DFT results

Within MACE-MPA-0 (machine-learned potential), MoMnFeAl [F-43m] (remark: without LO-TO splitting) is found to have a highest optical phonon frequency at Γ of 337 1/cm.

Within PBEsol, NbNiSn [F-43m] (remark: without LO-TO splitting) is found to have a highest optical phonon frequency at Γ of 224 1/cm.

Within MACE-MPA-0 (machine-learned potential), intermetallic Hf5Ru4Zn [P4/mmm, tetragonal] (remark: without LO-TO splitting) is found to have a highest optical phonon frequency at Γ of 197 1/cm.

Within PBEsol, Pb5S4Se [I4/m] (remark: without LO-TO splitting) is found to have a highest optical phonon frequency at Γ of 204 1/cm.

Within PBEsol, intermetallic MnFeNi2 [R3m, rhombohedral] (remark: doubtful; without LO-TO splitting) is found to have a highest optical phonon frequency at Γ of 304 1/cm.

intermetallic Nb5Mo4Fe [P4/mmm, tetragonal] was studied in SevenNet-0 (machine-learned potential) (remark: without LO-TO splitting), where its highest optical phonon frequency at Γ equals 236 1/cm.

Within PET-MAD-S 1.6 (machine-learned potential), intermetallic PtAuAgZn [P4mm, tetragonal] (remark: without LO-TO splitting) is found to have a highest optical phonon frequency at Γ of 197 1/cm.

Within PBEsol, the titanium niobium nitride Ti2Nb3N5 [I4/mmm, tetragonal] (remark: without LO-TO splitting) is found to have a highest optical phonon frequency at Γ of 603 1/cm.

intermetallic FeCo6Ga3 [P2_1/m, monoclinic] was studied in SevenNet-l3i5 (machine-learned potential) (remark: without LO-TO splitting), where its highest optical phonon frequency at Γ equals 280 1/cm.

the platinum nickel germanide Pt5NiGe4 [Amm2, orthorhombic] was studied in PBEsol (remark: without LO-TO splitting), where its highest optical phonon frequency at Γ equals 267 1/cm.

Within MACE-MPA-0 (machine-learned potential), BaMg2AgGa [I4mm] (remark: without LO-TO splitting) is found to have a highest optical phonon frequency at Γ of 202 1/cm.

Within PET-OMAD-S+D3(BJ) (machine-learned potential), the scandium bismuth telluride ScBiTe3 [R3m, rhombohedral] (remark: without LO-TO splitting) is found to have a highest optical phonon frequency at Γ of 247 1/cm.

IrPTe [P213] was studied in PET-OMAD-S (machine-learned potential) (remark: without LO-TO splitting), where its highest optical phonon frequency at Γ equals 371 1/cm.

Pt2AuAg3 [P-3m1] was studied in EAM (force field) (remark: without LO-TO splitting), where its highest optical phonon frequency at Γ equals 206 1/cm.

NaMn3O6 [C2/m] was studied in PBEsol (remark: without LO-TO splitting), where its highest optical phonon frequency at Γ equals 640 1/cm.

Ga4NP2Sb [P3m1] was studied in PBEsol (remark: without LO-TO splitting), where its highest optical phonon frequency at Γ equals 588 1/cm.

Within MACE-MPA-0 (machine-learned potential), intermetallic CaFeSn3 [I4mm, tetragonal] (remark: without LO-TO splitting) is found to have a highest optical phonon frequency at Γ of 217 1/cm.

Within PBEsol, the indium chromium oxide InCrO3 [R-3, rhombohedral] (remark: without LO-TO splitting) is found to have a highest optical phonon frequency at Γ of 613 1/cm.

Within PBEsol, the hafnium titanium carbide Hf2TiC2 [C2/m, monoclinic] (remark: without LO-TO splitting) is found to have a highest optical phonon frequency at Γ of 651 1/cm.

Within PBEsol, SnGe3Se3Te [Cm, monoclinic] (remark: without LO-TO splitting) is found to have a highest optical phonon frequency at Γ of 184 1/cm.

Within PBEsol, intermetallic Zr3Ir2RhAl3 [P-62m, hexagonal] (remark: without LO-TO splitting) is found to have a highest optical phonon frequency at Γ of 340 1/cm.

Within SevenNet-l3i5 (machine-learned potential), intermetallic FeCoPt2 [Cm, monoclinic] (remark: without LO-TO splitting) is found to have a highest optical phonon frequency at Γ of 302 1/cm.

Within PET-OMat-S (machine-learned potential), Hf8Sn [I4/mmm] (remark: without LO-TO splitting) is found to have a highest optical phonon frequency at Γ of 141 1/cm.

the tantalum chromium selenide Ta2CrSe6 [C2/m, monoclinic] was studied in rVV10 (remark: without LO-TO splitting), where its highest optical phonon frequency at Γ equals 277 1/cm.